DFT results

At the DFT (r2SCAN) level, K2YbHgF6 (C2) shows an electric field gradient Vzz at K of 1.65 ×10²¹ V/m², an EFG asymmetry (K) of 0.85, a K quadrupolar coupling constant CQ (absolute value) of 2.41 MHz and a highest pure quadrupole resonance frequency of potassium of 1.34 MHz.
At the r2SCAN+rVV10 level, orthorhombic BaAg2GeSe4 (No. 23) shows an electric field gradient Vzz at Ag of -12.6 ×10²¹ V/m², an EFG asymmetry (Ag) of 0.50, an electric field gradient Vzz at Ba of -3.06 ×10²¹ V/m², an EFG asymmetry (Ba) of 0.33, a Ba quadrupolar coupling constant CQ (absolute value) of 17.5 MHz and a highest pure quadrupole resonance frequency of barium of 8.88 MHz.
At the r2SCAN+U level, monoclinic KCr2O4 (No. 10) shows an electric field gradient Vzz at K of -4.92 ×10²¹ V/m², an EFG asymmetry (K) of 0.61, a K quadrupolar coupling constant CQ (absolute value) of 7.17 MHz and a highest pure quadrupole resonance frequency of potassium of 3.80 MHz.
At the DFT (r2SCAN) level, monoclinic La2P4O13 (lanthanum tetraphosphate) (No. 15) shows an electric field gradient Vzz at La of -6.75 ×10²¹ V/m², an EFG asymmetry (La) of 0.56, a La quadrupolar coupling constant CQ (absolute value) of 33.6 MHz and a highest pure quadrupole resonance frequency of lanthanum of 6.97 MHz.
According to DFT (r2SCAN), trigonal K3Mg2CdH9 (No. 164) has an electric field gradient Vzz at Mg of 0.031 ×10²¹ V/m², an EFG asymmetry (Mg) of 0.00, a Mg quadrupolar coupling constant CQ (absolute value) of 0.151 MHz, a highest pure quadrupole resonance frequency of magnesium of 0.045 MHz, an electric field gradient Vzz at Cd of -0.37 ×10²¹ V/m² and an EFG asymmetry (Cd) of 0.00.
At the DFT (r2SCAN) level, monoclinic BaY2Mo4O16 (No. 15) shows an electric field gradient Vzz at Ba of -14.8 ×10²¹ V/m², an EFG asymmetry (Ba) of 0.58, a Ba quadrupolar coupling constant CQ (absolute value) of 84.3 MHz, a highest pure quadrupole resonance frequency of barium of 44.4 MHz, an electric field gradient Vzz at Y of -2.65 ×10²¹ V/m² and an EFG asymmetry (Y) of 0.62.
According to DFT (r2SCAN), tetragonal Ba2CdSi2O7 (No. 113) has an electric field gradient Vzz at Ba of -9.02 ×10²¹ V/m², an EFG asymmetry (Ba) of 0.01, a Ba quadrupolar coupling constant CQ (absolute value) of 51.5 MHz, a highest pure quadrupole resonance frequency of barium of 25.7 MHz, an electric field gradient Vzz at Cd of 10.1 ×10²¹ V/m² and an EFG asymmetry (Cd) of 0.00.
At the DFT (r2SCAN) level, monoclinic RbAlBP2O8(OH) (No. 14) shows an electric field gradient Vzz at Rb of 3.19 ×10²¹ V/m², an EFG asymmetry (Rb) of 0.55, a Rb quadrupolar coupling constant CQ (absolute value) of 10.3 MHz, a highest pure quadrupole resonance frequency of rubidium of 5.39 MHz, an electric field gradient Vzz at Al of -0.71 ×10²¹ V/m² and an EFG asymmetry (Al) of 0.86.
At the DFT (r2SCAN) level, tetragonal TaRh2Au (No. 123) shows an electric field gradient Vzz at Ta of -3.49 ×10²¹ V/m², an EFG asymmetry (Ta) of 0.00, a Ta quadrupolar coupling constant CQ (absolute value) of 268 MHz, a highest pure quadrupole resonance frequency of tantalum of 57.4 MHz, an electric field gradient Vzz at Rh of -5.99 ×10²¹ V/m² and an EFG asymmetry (Rh) of 0.68.
At the DFT (r2SCAN) level, trigonal Y3ScAl8 (No. 156) shows an electric field gradient Vzz at Sc of -0.30 ×10²¹ V/m², an EFG asymmetry (Sc) of 0.00, a Sc quadrupolar coupling constant CQ (absolute value) of 1.58 MHz and a highest pure quadrupole resonance frequency of scandium of 0.339 MHz.
At the r2SCAN+U level, tetragonal CeMnPuO6 (No. 102) shows an electric field gradient Vzz at Mn of -3.06 ×10²¹ V/m², an EFG asymmetry (Mn) of 0.96, a Mn quadrupolar coupling constant CQ (absolute value) of 24.4 MHz and a highest pure quadrupole resonance frequency of manganese of 6.49 MHz.
At the DFT (r2SCAN) level, monoclinic Li2RhCl6 (No. 14) shows an electric field gradient Vzz at Li of 0.066 ×10²¹ V/m², an EFG asymmetry (Li) of 0.50, a Li quadrupolar coupling constant CQ (absolute value) of 0.064 MHz, a highest pure quadrupole resonance frequency of lithium of 0.033 MHz, an electric field gradient Vzz at Rh of -17.0 ×10²¹ V/m² and an EFG asymmetry (Rh) of 0.43.